Simulation summary

formula & space group & system & functional & remark & result \\
\hline
YScN2 (yttrium scandium nitride) & P-3m1, No. 164 & sulfur incorporated on the nitrogen sublattice (SN) (next to 6 Y), 1 in 24 & LDA (VWN) & - & theoretical highest occupied to lowest unoccupied eigenvalue gap 0.000 eV \\
AgSbTe2 & I41/amd & - & LDA & - & theoretical highest occupied to lowest unoccupied eigenvalue gap 0.000 eV \\
KP (potassium monophosphide) & P212121, No. 19 & tellurium incorporated on the phosphorus sublattice (TeP) (6-fold site), 1 in 16 & PBEsol & - & theoretical highest occupied to lowest unoccupied eigenvalue gap 0.172 eV \\
ScZrRuIn & P4mm & Hf substituting for Sc, 1 in 8 & HSE06 & doubtful: the moment doesn't fit the electron count, so bands are partly filled on this k-mesh & theoretical highest occupied to lowest unoccupied eigenvalue gap 0.000 eV; net spin magnetic moment per cell 0.502 μ_B; maximum site-projected spin moment 0.031 μ_B \\
triclinic CuWO4 & P-1 & In substituting for W, 1 in 4 & HSE06 & not the ground state & theoretical highest occupied to lowest unoccupied eigenvalue gap 1.698 eV; net spin magnetic moment per cell 3 μ_B; maximum site-projected spin moment 1.121 μ_B \\
Ge8SSe6Te & P1, No. 1 & arsenic incorporated on the selenium sublattice (AsSe) (site 3 of 6), 1 in 12 & HSE06 & doubtful: it relaxed to a cell whose proportions differ from the given one's by over 8% & theoretical highest occupied to lowest unoccupied eigenvalue gap 0.000 eV \\
BeHg2Te3 & P3m1 & - & r²SCAN0 & - & theoretical highest occupied to lowest unoccupied eigenvalue gap 1.269 eV \\
KVS2O8 & R-3, No. 148 & neutral native oxygen interstitial (O_i), 36-atom cell & HSE06 & - & theoretical highest occupied to lowest unoccupied eigenvalue gap 0.937 eV; net spin magnetic moment per cell 4 μ_B; maximum site-projected spin moment 1.839 μ_B \\
In6AlN7 (indium aluminum nitride) & R3m, No. 160 & germanium incorporated on the nitrogen sublattice (GeN) (site 5 of 7), 14.3% Ge & LDA & - & theoretical highest occupied to lowest unoccupied eigenvalue gap 0.000 eV \\
CsZn4P3 (cesium zinc phosphide) & P4/mmm, No. 123 & - & optB86b-vdW & - & theoretical highest occupied to lowest unoccupied eigenvalue gap 0.020 eV \\
SrGaF5 (strontium gallium fluoride) & C2/c, No. 15 & oxygen incorporated on the fluorine sublattice (OF) (site 3 of 3), 1 in 20 & DD-RSH-CAM & - & theoretical highest occupied to lowest unoccupied eigenvalue gap 9.456 eV; net spin magnetic moment per cell 1 μ_B; maximum site-projected spin moment 0.857 μ_B \\
LiScAs2O7 & C2, No. 5 & neutral hydrogen interstitial (H_i), 33-atom cell & ωB97X & - & theoretical highest occupied to lowest unoccupied eigenvalue gap 6.843 eV; net spin magnetic moment per cell 1 μ_B; maximum site-projected spin moment 0.282 μ_B \\